First-principles data

Calculations on GaSb (gallium antimonide) in #216 (in compression along [111], other stresses relaxed) with RPBE yield a σ_true (compression positive) at compressive strain ε = 0.8% of 0.67 GPa, a σ_true (compression positive) at compressive strain ε = 2% of 1.67 GPa, a σ_true (compression positive) at compressive strain ε = 4% of 3.35 GPa, a σ_true (compression positive) at compressive strain ε = 6% of 5.02 GPa, a σ_true (compression positive) at compressive strain ε = 8% of 6.64 GPa and a σ_true (compression positive) at compressive strain ε = 10% of 7.87 GPa.
Calculations on NbN in Fm-3m (in compression along [110], other stresses relaxed) with PBEsol (remark: in r2SCAN the structure is unstable, or nearly so, even before it's strained) yield a σ_true (compression positive) at compressive strain ε = 0.8% of 1.97 GPa, a σ_true (compression positive) at compressive strain ε = 2% of 5.58 GPa, a σ_true (compression positive) at compressive strain ε = 4% of 12.2 GPa, a σ_true (compression positive) at compressive strain ε = 5% of 14.8 GPa, a σ_true (compression positive) at compressive strain ε = 6% of 16.9 GPa and a σ_true (compression positive) at compressive strain ε = 6.5% of 17.3 GPa.
Calculations on PtAl2 (platinum dialuminide) in #225 (fluorite-type structure, in compression along [111], other stresses relaxed) with RPBE (remark: past the first instability in r2SCAN) yield a σ_true (compression positive) at compressive strain ε = 8% of 10.2 GPa, a σ_true (compression positive) at compressive strain ε = 10% of 12.9 GPa, a σ_true (compression positive) at compressive strain ε = 12% of 15.5 GPa, a σ_true (compression positive) at compressive strain ε = 14% of 17.8 GPa, a σ_true (compression positive) at compressive strain ε = 16% of 19.9 GPa and a σ_true (compression positive) at compressive strain ε = 18% of 21.6 GPa.
Calculations on Al3Sc (scandium trialuminide) in #221 (L12 structure, in compression along [111], other stresses relaxed) with PBEsol yield a σ_true (compression positive) at compressive strain ε = 0.8% of 1.56 GPa, a σ_true (compression positive) at compressive strain ε = 2% of 3.99 GPa, a σ_true (compression positive) at compressive strain ε = 4% of 8.23 GPa, a σ_true (compression positive) at compressive strain ε = 6% of 12.8 GPa, a σ_true (compression positive) at compressive strain ε = 8% of 17.8 GPa and a σ_true (compression positive) at compressive strain ε = 10% of 23.4 GPa.
With RPBE, we obtain for Ru (ruthenium) in #225 (in compression along [100], other stresses relaxed) a σ_true (compression positive) at compressive strain ε = 0.8% of 2.48 GPa, a σ_true (compression positive) at compressive strain ε = 2% of 6.27 GPa, a σ_true (compression positive) at compressive strain ε = 4% of 13.3 GPa, a σ_true (compression positive) at compressive strain ε = 6% of 21.2 GPa and a σ_true (compression positive) at compressive strain ε = 8% of 29.3 GPa.
Calculations on BAs (boron arsenide) in #216 (in compression along [110], other stresses relaxed) with r2SCAN yield a σ_true (compression positive) at compressive strain ε = 12% of 54.0 GPa, a σ_true (compression positive) at compressive strain ε = 14% of 64.8 GPa, a σ_true (compression positive) at compressive strain ε = 16% of 74.4 GPa, a σ_true (compression positive) at compressive strain ε = 18% of 81.0 GPa, a σ_true (compression positive) at compressive strain ε = 18.5% of 80.2 GPa and a σ_true (compression positive) at compressive strain ε = 20% of 79.6 GPa.